First-principles data

| Formula | Symmetry | Case | experimental value | Functional | Remark | Specific surface energy [J/m²] |
|---|---|---|---|---|---|---|
| L12 PtFe3(111) | No. 221 | 8.5 Å thick layer | - | MEAM (force field) | - | 2.32 |
| ZrSi2(110) | No. 70 | 8.8 Å thick layer | - | GGA-PBEsol | doubtful: it includes the strain energy of another functional's geometry | 2.30 |
| In2BAs3(11-20) | No. 156 | 8.1 Å thick layer | - | GGA-PBEsol | doubtful: it includes the strain energy of another functional's geometry | 0.24 |
| MnFe2 | Fmmm | (001) surface, 11.9 Å film | - | GGA-PBEsol | - | 2.92 |
| Al2Ga3P4As(11-20) | No. 160 | 5.9 Å thick layer | - | SevenNet-l3i5 (machine-learned potential) | - | 0.80 |
| CoFe4(100) | No. 12 | 3.5 Å thick layer | - | CHGNet 0.3.0 (machine-learned potential) | - | 1.72 |
| AlBN2(11-20) | No. 156 | 5.7 Å thick layer | - | WC | doubtful: it includes the strain energy of another functional's geometry | 0.78 |
| InTe(110) | No. 225 | 13.1 Å thick layer | - | revPBE+D3(BJ) | doubtful | 0.64 |
| Ru3Cu | P-6m2 | (11-20) surface, 5.4 Å film | - | PET-OMAD-S (machine-learned potential) | - | 3.11 |
| Cd2SeTe(11-20) | No. 156 | 4.4 Å thick layer | - | SCAN | doubtful: it includes the strain energy of another functional's geometry | 0.24 |
| SnMgAs2(11-20) | No. 160 | 4.3 Å thick layer | - | GGA-PBEsol | - | 0.46 |
| RuZrSi2(010) | No. 26 | 14.1 Å thick layer | - | GGA-PBE | doubtful: it includes the strain energy of another functional's geometry | 2.48 |
| CaMnFeP2 | I-4m2 | (100) surface, 7.6 Å film | - | PET-OMat-S (machine-learned potential) | - | 1.59 |
| ZrTiN2 | R-3m | (10-10) surface, 5.4 Å film | - | GGA-PBE | - | 2.49 |
| chalcopyrite GaAgSe2(110) | - | 6.3 Å thick layer | - | PBEsol+D3 | doubtful: it includes the strain energy of another functional's geometry | 0.55 |
| Zn2SeTe(11-20) | No. 160 | 6.3 Å thick layer | - | DFT-LDA | - | 0.45 |
| ZrCoH3 | Cmcm | (010) surface, 20.6 Å film | - | PET-OMat-S (machine-learned potential) | - | 1.83 |
| AgAu3Pd2(100) | No. 12 | 11.6 Å thick layer | - | r2SCAN+rVV10 | doubtful: it includes the strain energy of another functional's geometry | 1.39 |
| WMoSi4 | Cmmm | (010) surface, 11.8 Å film | - | GGA-PBE | - | 2.40 |
| NiPtCoMn(110) | No. 25 | 6.4 Å thick layer | - | SevenNet-0 (machine-learned potential) | - | 1.27 |
| ε-SnCu3(100) | No. 59 | 8.5 Å thick layer | - | r²SCAN | doubtful: it includes the strain energy of another functional's geometry | 0.96 |
| PtHfSi2(010) | No. 26 | 6.8 Å thick layer | - | r²SCAN | doubtful: it includes the strain energy of another functional's geometry | 2.62 |
| body-centered cubic Au(111) | - | 17.8 Å thick layer | Au (Fm-3m): mean surface energy 1.37 J/m² (measurement temperature uncertain) | r²SCAN | doubtful: it includes the strain energy of another functional's geometry | 1.01 |
| Sb4SeTe5(010) | No. 12 | 6.3 Å thick layer | - | r²SCAN | doubtful: it includes the strain energy of another functional's geometry | 0.44 |
| Cu3Au-type Ir3V(111) | - | 6.6 Å thick layer | - | GGA-PBE | doubtful: it includes the strain energy of another functional's geometry | 2.81 |
| CsCl-type RuSc(110) | - | 13.6 Å thick layer | - | SevenNet-l3i5 (machine-learned potential) | - | 1.53 |
| Nb4CN | P21/m | (010) surface, 4.7 Å film | - | GGA-PBEsol | - | 3.05 |
| Na2S | Pnma | (010) surface, 4.3 Å film | - | GGA-PBEsol | doubtful: it includes the strain energy of another functional's geometry | 0.32 |
| Cd2P3I | C2/c | (001) surface, 7.4 Å film | - | MACE-MPA-0+D3(BJ) (machine-learned potential) | - | 0.73 |
| ZrN | P63/mmc | (10-10) surface, 11.0 Å film | - | GGA-PBEsol | - | 1.75 |
| CGeSi6(11-20) | No. 156 | 9.2 Å thick layer | - | GGA-PBEsol | doubtful: it includes the strain energy of another functional's geometry | 0.79 |
| Al4Ag3(11-20) | No. 160 | 7.3 Å thick layer | - | EAM (force field) | - | 1.09 |